First-principles data

compound  system  theory  remark  result
methylated amorphous SiO₂ with 2.8 × 10¹⁴ Si-CH₃/cm² and 1.4 × 10¹⁴ OH/cm² (SiOCH model)  reaction O-H* + Ru(C6H6)(chd) → O-Ru(C6H6)(chd·H)* (Ru(C6H6)(chd) = (benzene)(1,3-cyclohexadiene)ruthenium) at a full inhibitor layer of (dimethylamino)trimethylsilane (bound by SiMe3(NMe2) + H* → SiC3H9* + C2H7N; 0.7 per nm²), 1.45 nm² cell  r2SCAN+rVV10  one patch of a glass that a learned potential made; the slab may have a lower form  transition-state Bader charge of the reacting O atom -1.43 e; transition-state Bader charge of the reacting H atom 0.48 e; transition-state Bader charge of the reacting Ru atom 0.81 e; transition-state Bader charge of the reacting C atom -0.16 e
amorphous HfO2 with 6.7 OH per nm²  reaction O-[C3H9Si]* + Hf(NEtMe)4 → O-Hf(NEtMe)3* + [C3H9Si]NEtMe (Hf(NEtMe)4 = tetrakis(ethylmethylamido)hafnium) at a full inhibitor layer of (dimethylamino)trimethylsilane (bound by SiMe3(NMe2) + H* → SiC3H9* + C2H7N; 2.5 per nm²), less one molecule per cell,, 1.19 nm² cell  r2SCAN+rVV10  one patch of a glass that a learned potential made; other bonds change too  transition-state Bader charge of the reacting O atom -1.43 e; transition-state Bader charge of the reacting Si atom 2.95 e; transition-state Bader charge of the reacting Hf atom 2.47 e; transition-state Bader charge of the reacting N atom -1.38 e
amorphous Al₂O₃ with 7.2 OH per 100 Å² of surface  reaction O-H* + Mo(PhEt)2 → O-Mo(PhEt)(PhEt·H)* (Mo(PhEt)2 = bis(ethylbenzene)molybdenum) at a full inhibitor layer of acetic acid (bound by AcOH + OH* → C2H3O2* + H2O; 5.4 per nm²), less one molecule per cell,, 1.11 nm² cell  r2SCAN+rVV10  a surface atom is drawn up, over an unknown barrier; an unconfirmed saddle; one patch of a glass that a learned potential made; the reference layer relaxed to a lower form; the slab has a lower form  transition-state Bader charge of the reacting O atom -1.39 e; transition-state Bader charge of the reacting H atom 0.37 e; transition-state Bader charge of the reacting Mo atom 1.37 e; transition-state Bader charge of the reacting C atom -0.12 e